Simulation summary

When La6Ge3Se14 (P3) is calculated with r²SCAN+rVV10, the average electron effective mass is 1.20 m_0.